Simulation summary

Compound	Space group	System	Theory	Remark	Result
gas-phase electron-impact dissociative ionization CH2ClCH2Cl + e⁻ → H⁺ + CH2ClCHCl + 2e⁻	-	parent molecule: 1,2-dichloroethane	B2GP-PLYP-D3(BJ)//ωB97X-D3(BJ)	this method's mean absolute error is over its lab check's limit	minimum energy thermochemically required for the reaction at 0 K 17.61 eV
amorphous InGaZnO4 (cooled at 270 K/ps)	-	O atom (bonded to 2 In and 2 Zn; 3.98 Å from the defect) at interstitial H (charge +1; as a hydroxyl; nearest metals Ga at 2.4 Å, Zn at 2.5 Å, Zn at 2.6 Å, In at 2.9 Å and Zn at 2.9 Å)	LAK on r2SCAN geometries	such values missed their lab check; a learned potential made the glass; includes a lasting rearrangement of the glass	¹⁷O NMR quadrupolar coupling parameter C_Q 2.09 MHz
chlorinated monoclinic HfO2(-111), with 2.3 terminal Cl and 6.9 bridging Cl per nm²	-	surface Hf atom (bonded to 5 O and 2 Cl; 2.3 Å below the surface's top heavy atom; one of 3 alike)	r2SCAN ΔSCF on r2SCAN+rVV10 geometries	its lab check passed, but had no case like this; its calibration, in a metal, may not carry over; less sure for a transition metal in a compound	Hf 4f7/2 core ionization energy (vacuum-level reference, calibrated using one measured peak) 22.78 eV
3C-SiC	F-43m	interstitial Ta, with the pure elements as reservoirs	HSE06	a lower state may be missing; a hybrid suits this metal reservoir poorly; not checked against measurements	formation energy for E_F in the middle of the band gap 9.51 eV; most stable charge state with the Fermi level at midgap 2 e; formation energy (charge +4, Fermi level at VBM) 5.68 eV; formation energy (charge +3, Fermi level at VBM) 6.21 eV; formation energy (charge +2, Fermi level at VBM) 7.29 eV; formation energy (charge +1, Fermi level at VBM) 8.89 eV
reaction MoH2Cp2* → MoH2(cyclo[CCHCHCHCH])(Cp)* + H* on Si-terminated Mo3Si(110)	-	-	r2SCAN+rVV10//rev-vdW-DF2	the same calculation in rev-vdW-DF2 missed its lab check	reaction barrier measured from the adsorbed reactant 0.20 eV; E_TS relative to the gas-phase reactant -1.25 eV
freestanding ZrO2 membrane with (110) faces and 5 cation layers, derived from the tetragonal P42/nmc polymorph	-	indexed with a = 3.6 Å, b = 3.6 Å, c = 5.2 Å, no adsorbates, symmetry imposed	PBEsol on r2SCAN+rVV10 geometries	not checked against measurements	energy of the parent bulk crystal relative to the bulk monoclinic (P21/c) phase 78.7 meV per cation
SiCl2CH3* dissociation to CH3* and SiCl2* on the Si termination of ZrSi2(021) (c < a < b setting)	-	-	r2SCAN+rVV10//rev-vdW-DF2	not checked against measurements	ΔE of reaction with adsorbates at infinite separation -0.32 eV
O-deficient, Sr-doped monoclinic Hf0.5Zr0.5O2 (P21/c), 3.12% of cation sites holding Sr and 1.56% of O sites empty for charge neutrality	-	on a (111) polar-phase template at +2% epitaxial strain, in its own energetically favored orientation, one Zr16Hf15SrO63 quasirandom configuration	r2SCAN+rVV10	-	O effective coordination number 3.3; mean bond length of oxygen atoms 2.129 Å
substitutional Te on the S site in freestanding 1T-PtS2 monolayer	-	-	HSE06	a hybrid suits the metal reservoir poorly; a lower bound, as the guest's own compounds aren't counted; not checked against measurements	formation energy of the neutral defect (Pt-rich, Te from solid Te) -0.48 eV; formation energy of the neutral defect (S-rich, Te from solid Te) 0.24 eV
phosphorus at the coincidence-lattice interface between Ru(0001) and the Si-terminated (111) face of cubic 3C-SiC	-	interfacial solute density of one atom per 0.76 nm², 4:3 surface cells in coincidence at 30°, SiC side strained by 1.4% and 1.4%	r²SCAN	not checked against measurements; an idealized interface, with no sites tried inside the SiC	free-surface segregation energy of a solute from a substitutional site in bulk Ru to the Ru fracture surface (negative if bound) -2.63 eV
atomic Br adsorbed on bare CoSi2(111), ending in a Si-Co-Si trilayer	-	θ = 0.91 nm⁻²	r2SCAN+rVV10	-	surface deformation energy 0.17 eV; interaction energy between the deformed adsorbate and the deformed surface -3.23 eV; nonlocal vdW term of the adsorption energy -0.19 eV; ΔE_ZPE on adsorption 0.02 eV; highest harmonic wavenumber of the adsorbate 124 cm⁻¹
gas-phase reaction Lu(OEt)3 → LuH(OEt)2 + MeCHO	-	-	transition-state theory on CCSD(T)//PBE0-D3(BJ)	not checked against measurements; the saddle lies below the separated products	log10 of the high-pressure-limit rate constant in s⁻¹ at 200 °C -7.1; log10 of the high-pressure-limit rate constant in s⁻¹ at 300 °C -2.6; log10 of the high-pressure-limit rate constant in s⁻¹ at 400 °C 0.6
Y,Ti-codoped polar orthorhombic (Pca2_1) ZrO2 with Y on 12.5% and Ti on 6.25% of the cation sites and compensating vacancies on 3.12% of the O sites	-	σ = 0, single SQS configuration, Zr26Y4Ti2O62	r²SCAN	not checked against measurements; the polar phase is strongly distorted	VRH bulk modulus 200 GPa; shear modulus (Voigt–Reuss–Hill average) 86 GPa
monoclinic P21/c ZrO2 co-doped with Gd (6.25%) and Ta (6.25%) on the cation sublattice	-	σ = 0, single SQS configuration, Zr28Gd2Ta2O64	r2SCAN+rVV10	-	O effective coordination number 3.4; mean bond length of oxygen atoms 2.141 Å
rhombohedral BTO	-	interstitial Cr (Cr_i)	DD-RSH-CAM	a lower state may be missing; this method missed its lab check on levels	emission bandwidth at 300 K for electron capture by a center of charge +3 0.72 eV
amorphous InGaZnO_x (In/Ga/Zn molar ratio 4/1/1)	-	O atom (bonded to 4 In; 3.11 Å from the defect) at interstitial H (charge +1; as a hydroxyl; nearest metals In at 2.4 Å, In at 2.6 Å, In at 2.7 Å, Zn at 2.7 Å and In at 3.1 Å)	r²SCAN	such values missed their lab check; a learned potential made the glass; the sign means little, as η is near 1	¹⁷O NMR quadrupolar coupling parameter C_Q 2.67 MHz; quadrupole asymmetry parameter η 0.95
the gas-phase reaction GeCl2(NMe3) → GeCl2 + NMe3	-	-	ωB97M-V//PBE0-D3(BJ)	not checked against measurements	bond dissociation enthalpy at 298 K 110.5 kJ mol⁻¹; reaction Gibbs free energy at 298 K and 1 bar 61 kJ mol⁻¹; reaction Gibbs free energy at 500 K and 1 bar 27 kJ mol⁻¹; reaction Gibbs free energy at 700 K and 1 bar -6 kJ mol⁻¹
α-cristobalite SiO2(101) slab terminated by 4.9 single Si–OH groups per nm² of surface	-	etch step (*O)3ZrF + HCl(g) → (*O)2ZrClF···*OH (HCl adding across the Zr-O back bond; Zr in place of the reacting Si atom), simulation box with 1.63 nm² in-plane area	r2SCAN+rVV10	not checked against measurements	product energy minus the sum of the isolated reactant energies -0.75 eV; reaction energy from separated reactants to product at the most favorable site found -1.03 eV
CsCl-type RhSc	-	geometry optimized at the r²SCAN level	LAK + Boltzmann transport with a constant mean free path	the same calculation in r2SCAN missed its lab check	295 K Hall concentration (unsigned, from the mean Hall coefficient) 3.35 ×10²² cm⁻³; μ_Hall/ℓ (T = 295 K, MFP ℓ in nm) 0.959 cm² V⁻¹ s⁻¹
rock-salt titanium nitride	-	diffusion of interstitial O, path: the lowest for long-range travel	PBEsol	not checked against measurements	diffusion barrier at -1.5% volume change under isotropic (hydrostatic) strain 1.159 eV; diffusion barrier at +1.5% volume change under isotropic (hydrostatic) strain 1.125 eV; hopping barrier for (001) biaxial strain of -2% 1.107 eV; hopping barrier for (001) biaxial strain of +2% 1.035 eV; E_m under [100] uniaxial stress at -1% strain 1.128 eV; E_m under [100] uniaxial stress at +1% strain 1.119 eV
a CuInP2S6-type monolayer of CuInP2Se6	-	in a form with the mobile ion in the middle plane, moved towards the other metal, on the polar form's lattice	LDA	not checked against measurements	total energy minus that of the polar form 57.76 meV per 10-atom cell
N on O's site in amorphous In-Ga oxide (In:Ga = 1:2)	-	at an O site originally bonded to Ga at 1.81 Å, Ga at 1.86 Å, In at 2.06 Å	HISS	a learned potential made the glass; not checked against measurements, and a related check on crystals missed; a single hole may be bound too weakly; one site in one model	(0/+1) level's depth below the conduction band minimum 1.95 eV; (-1/0) level's depth below the conduction band minimum 0.99 eV; (0/+1) level relative to the valence band maximum 1.93 eV; (-1/0) level relative to the valence band maximum 2.88 eV
Cu2Sb	P4/nmm	averaged over orientations, single crystal with fully diffuse surfaces	PBEsol + a Boltzmann size-effect model	not checked against measurements; its bulk resistivity comes from a calculation that missed its lab check	thin-film resistivity at 295 K and 5 nm thickness 19.4 μΩ cm; thin-film resistivity at 295 K and 10 nm thickness 14.4 μΩ cm; thin-film resistivity at 295 K and 20 nm thickness 11.6 μΩ cm; thin-film resistivity at 295 K and 50 nm thickness 9.98 μΩ cm
O-precovered Ru(0001) (0.25 ML, hcp sites, 2×2)	-	surface Ru atom (bonded to O and 9 Ru, and to Cl of the adsorbate; 1.1 Å below the adsorbate-free surface's top heavy atom; one of 4 alike) beside reacted GeCl4 (split into Cl2Ge (on O and Ru) and 2 × Cl (on Ru)), θ = 0.99 nm⁻²	RPBE ΔSCF on r2SCAN+rVV10 geometries	its lab check passed, but had no case like this; other products may be lower	ruthenium 3d5/2 electron binding energy below the Fermi level after calibration against a single experimental peak 280.10 eV; Ru 3d5/2 binding energy shift relative to the substrate peak 0.11 eV
Al-substituted 3C-SiC (F-43m, 1.56% of the C sublattice, dopant concentration 7.6×10²⁰ cm⁻³)	-	periodic dopants in charge state q = 0, undoped lattice parameters from r2SCAN, w/o SOC	TASK on r2SCAN geometries	not checked against measurements	band velocity relative to the undoped band's (corrected for the array's band folding, valence band, at the level that one hole per dopant would reach) 0.85; retained unfolding weight (valence band, at the level for 1 hole per dopant) 80 %; share of the band on Al (valence band, at the level that one hole per dopant would reach) 0.5 %; share of the band on the replaced atom before doping (valence band, at the level that one hole per dopant would reach) 1.1 %
Pca2_1 Hf0.5Zr0.5O2 (001) slab in vacuum (6 cation layers)	-	P ∥ c, alt. Hf/Zr planes, F⁻ ads. on (+) face, H⁺ ads. on (−) face, 1 each per 26 Å²	LDA on r2SCAN+rVV10 geometries	not checked against measurements; rough, as the bare film leaves this phase	HF adsorption energy per pair of charges placed on the faces, relative to the clean slab (negative if exothermic) -2.147 eV
the reaction CH2* → CH* + H* on Al/Ni-terminated NiAl(110)	-	-	RPBE//rev-vdW-DF2	-	reaction barrier measured from the adsorbed reactant 0.30 eV
vapor-phase ligand metathesis of CuCl with AlH3 giving CuH and AlH2Cl	-	-	collision theory for hard spheres 5 Å across	not checked against measurements; no saddle was found, and the real rate may be far lower; the pair may be trapped as a complex	log10 of the upper-bound bimolecular rate constant in cm³/(molecule·s) at 100 °C (high-pressure limit) -9.3; log10 of the upper-bound bimolecular rate constant in cm³/(molecule·s) at 200 °C (high-pressure limit) -9.3; log10 of the upper-bound bimolecular rate constant in cm³/(molecule·s) at 300 °C (high-pressure limit) -9.2; log10 of the upper-bound bimolecular rate constant in cm³/(molecule·s) at 400 °C (high-pressure limit) -9.2
a 2-atom Ir cluster on monolayer 1T-HfS2	-	lowest form found, including any reaction with the surface	r2SCAN+rVV10	this method missed its lab check; it reacts with the surface, and a lower structure may well be missing	cluster binding energy per atom vs. separated adatoms on the surface (positive = bound) 1.14 eV; energy per metal atom referenced to the bulk phase of the metal 1.57 eV; per-atom atomisation energy of the adsorbed cluster into gas-phase atoms, leaving the clean slab 6.01 eV
AlMe2(OiPr) adsorbed on bare Cu(111)	-	adsorbed as the whole molecule, 0.67 per square nanometre	rev-vdW-DF2	the same calculation in r2SCAN+rVV10 missed its lab check; counts from the monomer, though the vapour can be largely dimers	ΔE_ads (negative means binding) -1.18 eV
amorphous In-Zn-O with In:Zn = 5:1	-	O atom (of a hydroxyl; neighbours In at 2.27 Å (which has 5 O), In at 2.39 Å (6 O), In at 2.43 Å (6 O); H at 0.976 Å; 0.98 Å from the defect) at interstitial H (charge +1; as a hydroxyl; nearest metals In at 2.4 Å, In at 2.5 Å, In at 2.6 Å, In at 2.8 Å and In at 3.3 Å)	r2SCAN ΔSCF	a learned potential made the glass; without the cell's charged background, about 0.2 eV higher per unit of positive charge	core-electron binding energy shift ΔCEBE of O 1s from the O mean in the defect-free film 1.28 eV
otherwise H-covered Si(001)-2×1	-	band of the Si-Cl stretch of Cl bonded to Si (mixed with the antisymmetric Si-C stretch of C bonded to four Si; skeletal bend at C bonded to four Si; the higher in wavenumber of 2 such; one mode per cell) at the reacting site after the step SiH2Cl2(g) → SiH2Cl* + Cl* (at the two atoms of one dimer (bare Si and bare C)), 2.4 nm² cell	PBEsol	not checked against measurements; the product may have lower forms; rough, from few k-points	I_IR per cell (in-plane, x + y) 220 km/mol